With DFT-r2SCAN, we obtain for aluminum arsenide [F4̄3m] (stretched along [111], otherwise unconstrained) a lateral strain normal to both the tensile axis and [11̄0] at 15% elongation of -1.7 %, a lateral strain normal to both the tensile axis and [11̄0] at 17.5% elongation of -1.7 %, a lateral strain normal to both the tensile axis and [11̄0] at 18.8% elongation of -1.7 % and a lateral strain normal to both the tensile axis and [11̄0] at 20% elongation of -1.7 %.
Calculations on the reactant complex of the gas-phase protolysis MoO2Br2 + CH3CH(CH3)OH → MoO2(CH3CH(CH3)O)Br + HBr (singlet) with ωB97X-D3(BJ) yield a r_H–Br (bond formed during the reaction) of 2.64 Å and a MBO of the H–Br bond that forms in the reaction of 0.00.
Calculations on the elementary step WO₂Cl₂(ads) + H(ads) → WO₂Cl(ads) + HCl(ads) on tetragonal WSi₂(112) with Si termination with RPBE//rev-vdW-DF2 yield an activation barrier with respect to the separately adsorbed reactants of 1.88 eV.
Calculations on gaseous MoH6⁻ (doublet, anion of: molybdenum hexahydride) with ωB97X-D3(BJ) yield a vibrational zero-point energy of 1.035 eV, a lowest harmonic frequency of 334 cm-1 and a largest harmonic wavenumber of 1944 cm-1.
With PBE0-D3(BJ)//ωB97X-D3(BJ), we obtain for the gas-phase bond fission of TaCl₅(C₂H₄) yielding TaCl₄(C₂H₄) + Cl (remark: not checked against measurements) a bond dissociation energy at 0 K of 3.39 eV.
Calculations on SiGe (F-43m) with In on 3.12% of the Si sites (7.3×10²⁰ cm⁻³) (ordered alloy, periodic array of neutral dopants, at the undoped r2SCAN lattice, no spin-orbit coupling) with LAK on r2SCAN geometries (remark: not checked against measurements) yield a rigid-band EV − EF of the undoped host at the same hole density of 0.289 eV and a DOS(EF) of the pristine host under equivalent rigid-band hole doping of 4.1e+21 per eV per cm³.
Calculations on WCp2 adsorbed on W(110) with rev-vdW-DF2 (remark: this method missed its lab check) yield an E_f [reference phases: W(s), CH₄(g), H₂(g)] of 8.27 eV.
Calculations on the band of the bend of GeH bonded to three Si (2 modes per cell) at the reacting site after the step Cl* + H* → HCl(g) (with one atom from each of two neighbouring top atoms that aren't dimerised (SiH-Cl and GeH-H); each site atom also has an outer H) on Si(001)-(2×1) surface terminated with hydrogen except at the reaction site (computational cell 2.4 nm² in area) with rev-vdW-DF2 (remark: the product may have lower forms) yield a harmonic vibrational frequency (intensity-weighted average) of 541 cm-1.